Computed values

Crystal	Symmetry	Theory	Average Ga-site bond length (6 nearest neighbors) [Å]
Y4Sc2InGaN8	Pm	PBE	2.285
monoclinic Sc4AlGaN6	C2/m	PBE	2.173
monoclinic Sc2Ga2Al3N7	Cm	PBEsol	2.132
YGaAlN3	C2/m	PBEsol	2.204